First-principles data

monoclinic C<sub>7</sub>H<sub>3</sub>IN<sub>4</sub> in P2<sub>1</sub> was studied in r2SCAN+D3(BJ), where its hole mass (harmonic mean over directions) equals 1.870 m_e.
Within r²SCAN, AuAlSiSe4 in I-4 is found to have an energy of formation of -0.55 eV/atom.
Within PET-OMat-S (machine-learned potential), orthorhombic Cd<sub>4</sub>S<sub>3</sub>Se in Pmc2<sub>1</sub> is found to have an energy of formation of -0.64 eV/atom.
Within rev-vdW-DF2, monoclinic HfPt<sub>2</sub>Se<sub>6</sub> in C2/m is found to have an energy of formation of -0.65 eV/atom.
Within rev-vdW-DF2, monoclinic niobium oxide dibromide in C2 is found to have a volume of 22.9 Å³/atom.
Within OFR2, tetragonal CaCuSb<sub>2</sub> in P4/nmm is found to have a volume of 23.2 Å³/atom.
Within PBEsol+DMFT, orthorhombic CrK<sub>2</sub>Se<sub>2</sub> in Ibam (remark: not the ground state) is found to have a largest lasting moment of a d shell in the paramagnet of 3.947 μB and a largest instantaneous moment of a d shell of 4.072 μB.
Within optB86b-vdW, delafossite CoO<sub>2</sub>Pt (+1.12% shear deformation between [1-100] and [0001]) is found to have a density of states within about 0.2 eV of the Fermi level of 0.205 states/eV per atom and a mean Fermi velocity of 5.619 10⁵ m/s.
tetragonal AlFe<sub>2</sub>Ti in P4/mmm was studied in GGA-PBEsol, where its density of states within about 0.2 eV of the Fermi level equals 0.967 states/eV per atom, its mean Fermi velocity equals 2.359 10⁵ m/s, its spin polarisation near the Fermi level equals -55.55 %, its largest spin moment on one atom equals 0.445 μB, its magnetocrystalline anisotropy (positive for an easy axis) equals 0.013 meV/atom and its magnetocrystalline anisotropy per volume (positive for an easy axis) equals 0.177 MJ/m³.
tetragonal ClHoLa<sub>2</sub>O<sub>4</sub> in P4/mmm was studied in r²SCAN, where its energy of formation equals -3.61 eV/atom.
Ti2Ag3 in I4/mmm was studied in r²SCAN, where its volume equals 17.2 Å³/atom.
cubic Ba2 Ir1 Nb1 O6 in Fm-3m, no. 225 was studied in r²SCAN (remark: without LO-TO splitting), where its top optical phonon equals 780 cm-1.
Y3ZnGa2 in P4/mmm was studied in r²SCAN, where its volume equals 22.6 Å³/atom.
HCl in Fm-3m (at 1.5 GPa) was studied in rev-vdW-DF2, where its reflectance at 589 nm equals 39.53 %, its refractive index at 589 nm equals 3.823, its extinction coefficient at 589 nm equals 1.424, its refractive index at 193 nm equals 0.105 and its extinction coefficient at 193 nm equals 0.870.
Within r2SCAN+D3(BJ), tetragonal Ag<sub>12</sub>Ga<sub>3</sub>Sn in P4/mmm is found to have a volume of 17.0 Å³/atom.
Within HSE06, orthorhombic CuPtRhTi in Pmmm (at a pressure of 6 GPa) is found to have a computed band gap of 0.00 eV.
Within GGA-PBEsol, cubic bismuth stannate (biaxially strained by -2% in the (110) plane) (remark: doubtful) is found to have a hole mass (harmonic mean over directions) of 2.643 m_e.
tetragonal CdHg<sub>2</sub>Te<sub>4</sub>Zn in I-4 (biaxially strained by +1.6% in the (001) plane) was studied in r²SCAN, where its volume equals 33.9 Å³/atom.
Within HSE06, tetragonal B<sub>3</sub>Cr<sub>5</sub> in I4/mcm (biaxially strained by +1.5% in the (001) plane) is found to have a computed band gap of 0.00 eV. When unstrained B3Cr5 (I4/mcm) is measured, the band gap is 0 eV (metallic, no gap).
monoclinic Ca<sub>3</sub>O<sub>6</sub>Ru in C2/m was studied in MACE-MPA-0 (machine-learned potential), where its lowest optical phonon at the zone centre (negative if imaginary) equals 69.20 cm⁻¹.
Within SCAN+rVV10, tetragonal As<sub>2</sub>OSc<sub>2</sub>Tl<sub>2</sub> in I4/mmm (remark: doubtful: it includes the strain energy of another functional's geometry) is found to have an energy of formation of -1.34 eV/atom.
Within SevenNet-l3i5 (machine-learned potential), MgCrMn2B4 in Pmmm is found to have an energy of formation of -0.39 eV/atom.
tetragonal CuOsSc<sub>2</sub> in P4/mmm was studied in HSEsol, where its elastic constant C13 equals 82.01 GPa, its elastic constant C33 equals 141.9 GPa, its elastic constant C44 equals 63.80 GPa, its Poisson's ratio (Hill average) equals 0.287, its longitudinal speed of sound in a polycrystal equals 4.807 km/s and its transverse speed of sound in a polycrystal equals 2.628 km/s.
Within PET-MAD-S 1.6 (machine-learned potential), triclinic HfPbRb<sub>2</sub>Se<sub>4</sub> in P-1 (P-1-type ordering) is found to have a transverse speed of sound in a polycrystal of 1.894 km/s and an elastic Debye temperature of 201.1 K.